monoclinic Cd4SSeTe2 (space group #6) by r²SCAN → formation energy from the elements -0.6 eV/atom
monoclinic CdIn2Se2Te2 (space group #5) by PBEsol+D3(BJ) → bulk modulus 38 GPa
ZrCo6Ge6 (space group P6/mmm), +3% biaxial strain in the (0001) plane by PBE → average DOS within approximately ±0.4 eV of the Fermi level 0.787 states/eV per atom, E_strained − E_unstrained 20.98 meV atom⁻¹, average in-plane stress (tensile positive) 7.995 GPa
tetragonal copper tin oxide CuSn5O6 (space group #99) by MS2 → average DOS within approximately ±0.4 eV of the Fermi level 0.130 states/eV per atom
rhombohedral GeO2 (space group #155) by LDA → calculated lowest direct band-gap energy E_dir 3.718 eV; vs observed: GeO2 (rutile, P42/mnm): optical gap = 5.35 eV (direct-allowed transition)
In2Al3BN6 (space group P3m1) by r²SCAN → calculated lowest direct band-gap energy E_dir 0.483 eV
tetragonal lead tin titanium oxide Pb2SnTiO6 (space group #123) by SevenNet-l3i5 (machine-learned potential) → elastic stiffness constant C44 81.38 GPa
orthorhombic InAlPSb (space group #25) by PBE → V/N 28 Å³/atom